First-principles data

Fm-3m Au(100) with a Pnma SrNbO3(010) overlayer | r2SCAN+rVV10 | work of separation W_sep: 1.78 J/m² | shortest nearest-neighbor distance across the interface: 3.28 Å | contact potential difference: -3.04 eV
GaSb/Hg0.125Cd0.8125Mg0.0625Se heterojunction on a (110) GaSb substrate | HSE06 + spin-orbit coupling | E_v(GaSb) - E_v(Hg0.125Cd0.8125Mg0.0625Se): 1.38 eV | calculated band gap of GaSb: 0.593 eV | calculated band gap of Hg0.125Cd0.8125Mg0.0625Se: 1.24 eV
Fm-3m LaH2(111) on Fm-3m Cu(110), fit 2 | r2SCAN+rVV10 | work of separation W_sep: 2.34 J/m² | shortest nearest-neighbor distance across the interface: 1.68 Å | contact potential difference: -2.03 eV
C2/m Nb2Se(001) with an Im-3m Nb(110) overlayer | r2SCAN+rVV10 | work of separation W_sep: 2.82 J/m² | shortest nearest-neighbor distance across the interface: 2.73 Å | contact potential difference: 1.01 eV
P3121 Se(10-10) on Fd-3m Ge(110) | r2SCAN+rVV10 | work of separation W_sep: 0.996 J/m² | shortest nearest-neighbor distance across the interface: 2.37 Å | interface dipole: -0.0480 eV
I4/m Nb5Se4(110) with a Fm-3m Cu(110) overlayer | r2SCAN+rVV10 | work of separation W_sep: 1.77 J/m² | shortest nearest-neighbor distance across the interface: 2.27 Å | contact potential difference: 0.781 eV
P42/nmc ZrO2(101) with a Pnma CaSc2O4(100) overlayer | r2SCAN+rVV10 | work of separation W_sep: 1.06 J/m² | shortest nearest-neighbor distance across the interface: 2.04 Å | interface dipole: -1.54 eV
F-43m BN(110) with a Fm-3m PbS(110) overlayer | r2SCAN+rVV10 | work of separation W_sep: 0.337 J/m² | shortest nearest-neighbor distance across the interface: 3.06 Å | interface dipole: 0.0650 eV
Fm-3m Au(100) with a Pnma Pt2Ge3(100) overlayer | r2SCAN+rVV10 | work of separation W_sep: 2.38 J/m² | shortest nearest-neighbor distance across the interface: 2.51 Å | contact potential difference: -0.511 eV
P63/mmc AuSn(0001) on F-43m BeS(110) | r2SCAN+rVV10 (remark: this method failed a lab check: work of separation) | work of separation W_sep: 0.102 J/m²
Fm-3m Ag(111) on R-3m MgCN2(01-12) | r2SCAN+rVV10 with HSE06 band edges (remark: this method failed a lab check: a barrier's change between two metals on one substrate) | electron barrier height: 2.61 eV | hole barrier height: 2.42 eV
Pnma BaI2(100) on a Cm AlGa3N4(010) [wurtzite (11-20)] substrate | r2SCAN+rVV10 with HSE06 band edges | E_v(BaI2) - E_v(AlGa3N4): 0.0607 eV | E_c(BaI2) - E_c(AlGa3N4): 0.225 eV
Pnma LaLuO3(001) on a Pm-3m BaSnO3(110) substrate, fit 2 | r2SCAN+rVV10 with HSE06 band edges | E_v(LaLuO3) - E_v(BaSnO3): 0.687 eV | E_c(LaLuO3) - E_c(BaSnO3): 4.66 eV
Pnma Ni2Si(001) on R-3m YOF(01-12), fit 3 | r2SCAN+rVV10 with HSE06 band edges (remark: this method failed a lab check: a barrier's change between two metals on one substrate) | electron barrier height: 2.29 eV | hole barrier height: 4.37 eV
I41/amd Mo2N(101) on P63mc GaN(11-20) | r2SCAN+rVV10 with HSE06 band edges (remark: this method failed a lab check: a barrier's change between two metals on one substrate) | electron barrier height: 1.03 eV | hole barrier height: 2.17 eV
Mn3Co gate electrode on HfO2 | r2SCAN meta-GGA (remark: a learned potential made the glass; this method failed a lab check: effective work function on HfO₂) | EWF: 4.15 eV